rVV10 predicts that 2H-niobium diselenide [No. 194] ((0001) biaxial strain, ε = +3%) (remark: without LO-TO splitting) has a maximum zone-center phonon frequency (no LO-TO splitting) of 256 cm^-1.
PET-MAD-S 1.6 (machine-learned potential) predicts that silver hexafluoroantimonate (AgSbF6) [No. 148] (under 6 GPa pressure) (remark: without LO-TO splitting) has a maximum zone-center phonon frequency (no LO-TO splitting) of 656 cm^-1.
r2SCAN meta-GGA gives InKC2O6 [No. 148] ((0001) biaxial strain, ε = -0.8%) (remark: without LO-TO splitting) a maximum zone-center phonon frequency (no LO-TO splitting) of 1418 cm^-1.
HSE06+D3(BJ) predicts that In3TlH4Te4 [No. 1] (remark: without LO-TO splitting) has a maximum zone-center phonon frequency (no LO-TO splitting) of 4233 cm^-1.
r2SCAN meta-GGA gives Mn2Fe2PdNi [P2/m] (remark: without LO-TO splitting) a maximum zone-center phonon frequency (no LO-TO splitting) of 287 cm^-1.
GFN1-xTB (tight binding) gives SnSi7 [Cm] (-1.6% biaxial strain in the (001) plane) (remark: without LO-TO splitting) a maximum zone-center phonon frequency (no LO-TO splitting) of 483 cm^-1.
GFN1-xTB (tight binding) gives Pb5Se4Te [C2/m] (+1.5% uniaxial strain along [001]) (remark: without LO-TO splitting) a maximum zone-center phonon frequency (no LO-TO splitting) of 179 cm^-1.
PET-OMat-S (machine-learned potential) gives Pt3Ti2ZrSi3 [No. 156] (remark: without LO-TO splitting) a maximum zone-center phonon frequency (no LO-TO splitting) of 333 cm^-1.
HSE06 hybrid DFT predicts that PtSrO3 [No. 74] ((100) biaxial strain, ε = +1%) (remark: without LO-TO splitting) has a maximum zone-center phonon frequency (no LO-TO splitting) of 697 cm^-1.
GFN1-xTB (tight binding) predicts that WMoS4 [Amm2] (remark: doubtful: it relaxed to a cell whose proportions differ from the given one's by over 8%; without LO-TO splitting) has a maximum zone-center phonon frequency (no LO-TO splitting) of 430 cm^-1.
GGA-PBEsol gives Ti4CuInC2 [P-6m2] (remark: without LO-TO splitting) a maximum zone-center phonon frequency (no LO-TO splitting) of 639 cm^-1.
r2SCAN meta-GGA predicts that CaSrRa2Br8 [No. 12] (+3% axial strain in the [010] direction) (remark: without LO-TO splitting) has a maximum zone-center phonon frequency (no LO-TO splitting) of 159 cm^-1.